Calculated properties

When YNi3Si2 (P6/mmm) is calculated with PBEsol+U, the DOS near EF (about ±0.4 eV) is 0.658 states/eV per atom.
We ran HSEsol on TaS2 (R-3m) and found that its DOS near EF (about ±0.4 eV) is 0.397 states/eV per atom.
When a neutral La-on-Rh antisite (site 2 of 3) in La2Rh4AgSb3 (P-4m2) (30-atom cell) is calculated with r²SCAN (remark: doubtful: the average over energy may be far from the value at the Fermi level itself, and can even change the other way), the DOS near EF (about ±0.4 eV) is 0.518 states/eV per atom.
We ran rVV10 on I at the Te position (6-fold site) in Sb8Te3 (C2/m) (sublattice concentration 1/9) and found that its DOS near EF (about ±0.4 eV) is 0.344 states/eV per atom.
When Ir substituting for Zr in 1T-ZrTe2 (P-3m1) (1 in 9) is calculated with LDA, the DOS near EF (about ±0.4 eV) is 0.316 states/eV per atom.
When ScNiZnAl (Imm2) is calculated with r²SCAN, the DOS near EF (about ±0.4 eV) is 0.432 states/eV per atom, the Hill-averaged shear modulus GH is 53.10 GPa, the Young's modulus (Voigt–Reuss–Hill average) is 138.8 GPa, the VRH Poisson's ratio is 0.307, the speed of sound (longitudinal, polycrystalline) is 5.851 km s⁻¹ and the speed of sound (shear waves, polycrystal) is 3.089 km s⁻¹.
When Ni at the Co position (site 2 of 2) in NbWIr3Co3 (Amm2) (sublattice concentration 1/12) is calculated with r²SCAN, the DOS near EF (about ±0.4 eV) is 0.505 states/eV per atom, the spin polarization P close to the Fermi level is -14.55 %, the net μ_spin per cell is 10.94 μ_B and the maximum local spin moment is 1.397 μ_B.
We ran r²SCAN on Ti at the Nb position in Hf2NbSb (P4/mmm) (sublattice concentration 1/8) and found that its DOS near EF (about ±0.4 eV) is 0.658 states/eV per atom.
When a neutral Pt-on-Ca antisite in CaPt2Ga2 (P4/nmm) (calculated in a cell of 30 atoms) is calculated with rMS-RPBEl, the DOS near EF (about ±0.4 eV) is 0.383 states/eV per atom.
We ran r2SCAN+rVV10 on a neutral Au vacancy defect in PtAu4 (I4/m) (calculated in a cell of 30 atoms) and found that its DOS near EF (about ±0.4 eV) is 0.345 states/eV per atom.
We ran PBEsol on ScZrSnC (P-6m2) and found that its DOS near EF (about ±0.4 eV) is 0.351 states/eV per atom.
We ran HISS on a neutral Sn-on-Nb antisite in NbNiSn (P63/mmc) (calculated in a cell of 36 atoms) and found that its DOS near EF (about ±0.4 eV) is 0.366 states/eV per atom.
We ran r²SCAN on Nb2PtGa3 (P63/mmc) and found that its DOS near EF (about ±0.4 eV) is 0.350 states/eV per atom.
We ran LDA on Rh8LiSn15 (Imm2) and found that its DOS near EF (about ±0.4 eV) is 0.433 states/eV per atom.
When RhPt2Zn (I4/mmm) is calculated with r²SCAN, the DOS near EF (about ±0.4 eV) is 0.726 states/eV per atom, the spin polarization P close to the Fermi level is 13.15 % and the maximum local spin moment is 0.729 μ_B.
When Pd substituting for Ta (site 1 of 3) in TaSe2 (P-6m2) (1 in 16) is calculated with r²SCAN (remark: doubtful: the cells may differ in a second way, such as a distortion that only some of them made, so their differences needn't come from the stated change), the DOS near EF (about ±0.4 eV) is 0.494 states/eV per atom.
We ran optPBE-vdW on PtPd (P-6m2) and found that its DOS near EF (about ±0.4 eV) is 1.738 states/eV per atom.
When Sn substituting for Al in NiAl2O4 (Fd-3m) (1 in 16) is calculated with optB88-vdW (remark: doubtful: the run may have ended in a false, metastable or unconverged electronic or spin state), the DOS near EF (about ±0.4 eV) is 0.502 states/eV per atom, the spin polarization P close to the Fermi level is -39.33 %, the net μ_spin per cell is 11.35 μ_B and the maximum local spin moment is 1.521 μ_B.
We ran r2SCAN+SOC on Sb at the S position in luzonite (Cu3AsS4) (sublattice concentration 1/16) and found that its DOS near EF (about ±0.4 eV) is 0.259 states/eV per atom.
When W at the Sc position in Sc2IrCu (Fm-3m) (sublattice concentration 1/16) is calculated with HSE06, the DOS near EF (about ±0.4 eV) is 0.492 states/eV per atom.
We ran HSEsol on Ti2V11 (R-3m) and found that its DOS near EF (about ±0.4 eV) is 0.847 states/eV per atom.
We ran HSE06+D3(BJ) on the neutral S self-interstitial in Hf3ZrS7Te (Pm) (calculated in a cell of 24 atoms) (remark: doubtful: the average over energy may be far from the value at the Fermi level itself, and can even change the other way) and found that its DOS near EF (about ±0.4 eV) is 0.049 states/eV per atom.
We ran r2SCAN+SOC on Ta2S3 (P6322) and found that its DOS near EF (about ±0.4 eV) is 0.438 states/eV per atom.
When RuIr (I41/amd) is calculated with r²SCAN, the DOS near EF (about ±0.4 eV) is 0.931 states/eV per atom.